Computed values

Compound & Symmetry & Case & Functional & Density of states N(E) averaged over approximately E_F ± 0.4 eV [states/eV per atom] \\
\hline
As2PS6 & #162 & - & r²SCAN+rVV10 & 0.274 \\
Cu3Ba3Si2 & #166 & neutral Ba-site vacancy (VBa) (18-fold site), 32 atoms/cell & DFT-PBEsol & 0.372 \\